DFT results

interstitial B at the coincidence interface of Si-terminated CoSi2(111) with N-terminated WC-type TaN(0001), one solute atom per 0.86 nm², matched at 7:12 surface cells, rotated by 10.9°, TaN strained by -2.2% and -2.2% by r2SCAN (remark: not checked against measurements; an idealized interface, with no sites tried inside the TaN; a lower structure may exist; the clean interface may be only metastable; the conductor would break within itself first; the fracture surfaces are metastable) -> energy to move a solute from an interstitial site in bulk CoSi2 to the TaN fracture surface (negative if bound) -4.49 eV